Calculated properties

Cd8Te7Se (F-43m) / r2SCAN+rVV10 / selenium 4p occupation number per atom 5.2 / DOS-weighted average of E − E_VBM over occupied Se 4p states -2.45 eV
C₂₀H₁₆Cl₂O₄ (P1̄) / r2SCAN+rVV10 / electron effective mass along a 2.2 m0 / electron effective mass at 11° from the normal to the ac plane 24 m0
BaCu₂Sn₂ (I4/mmm) / r2SCAN meta-GGA / reflectivity (450 nm) 50 % / reflectivity (550 nm) 48 % / reflectivity (633 nm) 47 % / reflectivity (650 nm) 47 %
SrCa₂Pd₂Pt₇ (R3̄m) / r2SCAN meta-GGA / V_zz(Sr) 5.40 ×10²¹ V/m² / Sr-site field-gradient asymmetry parameter 0.00 / unsigned quadrupole coupling constant (QCC) of Sr 39.8 MHz / Sr NQR frequency ν_NQR (highest line) 6.64 MHz / V_zz(Ca) 0.34 ×10²¹ V/m² / Ca-site field-gradient asymmetry parameter 0.00
Ba3Ce2O5F2 (I4/mmm) / r2SCAN+U / formation energy -3.5 eV/atom
PaSbTe (P4/nmm) / HSE06 hybrid DFT / calculated band gap E_g 0.0 eV
C₂₃H₂₇BrO₄ (P1) / r2SCAN+rVV10 / bromine 4p occupation number per atom 5.0 / DOS-weighted average of E − E_VBM over occupied Br 4p states -2.82 eV
RbTl2Zn2F7 (I4/mmm) / r2SCAN meta-GGA / rubidium 4p occupation number per atom 6.0 / DOS-weighted average of E − E_VBM over occupied Rb 4p states -8.00 eV / thallium 6s occupation number per atom 1.8 / DOS-weighted average of E − E_VBM over occupied Tl 6s states -2.13 eV / thallium 6p occupation number per atom 0.5 / DOS-weighted average of E − E_VBM over occupied Tl 6p states -3.00 eV
Sc₂Rh₃Al (Cmmm) / r2SCAN meta-GGA / interband part of Im ε(ω) at a photon energy of 0.5 eV 91 / interband part of Im ε(ω) at a photon energy of 0.75 eV 65 / interband part of Im ε(ω) at a photon energy of 1 eV 43 / interband part of Im ε(ω) at a photon energy of 1.25 eV 29 / interband part of Im ε(ω) at a photon energy of 1.5 eV 24 / interband part of Im ε(ω) at a photon energy of 2 eV 14
Ba3Zr2VO9 (C2/m) / r2SCAN+U / effective mass of holes in a direction inclined at 21° to [101̄] 2.9 m0 / b-axis hole mass m_h,b 4.8 m0 / m_h* along [101] 21 m0
La2Bi4O9 (C2) / r2SCAN meta-GGA / V_zz(La) 4.77 ×10²¹ V/m² / La-site field-gradient asymmetry parameter 0.57 / unsigned quadrupole coupling constant (QCC) of La 23.8 MHz / La NQR frequency ν_NQR (highest line) 4.92 MHz
C19H15NO2 (P-1) / HSE06 hybrid DFT / calculated lowest direct bandgap 2.78 eV / calculated E_g^SOC 2.70 eV
Hf₄TaIn₃ (I4/mmm) / r2SCAN meta-GGA / d_NN(Hf–In) 3.05 Å / d_NN(Hf–Ta) 3.05 Å / NN In–In separation 3.08 Å
HfTi₅N₆ (C2/m) / r2SCAN meta-GGA / mean atoms-in-molecules (AIM) charge on Hf 2.16 e / mean atoms-in-molecules (AIM) charge on Ti 1.81 e / mean atoms-in-molecules (AIM) charge on N -1.87 e
Ca₂TiNi₃As₄ (P4̄m2) / r2SCAN meta-GGA / ρ × λ (worst axis) 150 ×10⁻¹⁶ Ω m² / spin polarization of the current 7 %
copper germanate (P2₁/c) / r2SCAN meta-GGA / average volume of copper atoms by Bader partitioning 9.9 Å^3 / average volume of germanium atoms by Bader partitioning 6.9 Å^3 / average volume of oxygen atoms by Bader partitioning 11.4 Å^3